First-principles data

## monoclinic In₂Ga₂P₂SbAs (space group Cm, No. 8)
PBE+D3(BJ) results
remark: doubtful: it includes the strain energy of another functional's geometry
mixing enthalpy with respect to Cm InGaPSb and Cm InGaPAs: 31.38 meV atom⁻¹